Computed values

According to DFT-r2SCAN, a neutral O interstitial in W3Mo5N8 in Pm (32-atom cell) has a density of electronic states g(E) within roughly 0.4 eV on either side of the Fermi level of 0.366 states/eV per atom.